formula & system & method & remark & isotropic ²⁹Si hyperfine coupling a [MHz] & axial ²⁹Si hyperfine coupling b (A∥ = a + 2b) [MHz] \\
\hline
Si & substitutional gold impurity paired with interstitial vanadium, charge 0, spin 1, about C3v symmetry, nucleus: Si with 3 Si at 2.32 to 2.33 Å and 1 Au at 2.34 Å, 4.92 Å from the atom with the most spin & r²SCAN on HSE06 geometries & the isotropic part lacks core polarization & 13.5 & 5.98 \\
4H-SiC & scandium incorporated on the silicon sublattice paired with scandium incorporated on the silicon sublattice, 4H polytype, charge -1, spin 1/2, on the quasi-cubic site of Si and the quasi-cubic site of Si, about C1 symmetry, nucleus: Si with 4 C at 1.81 to 1.89 Å, 1.81 Å from the atom with the most spin, mean of 2 alike & hybrid DFT (HSE06) & the isotropic part lacks core polarization & 29.4 & 0.41 \\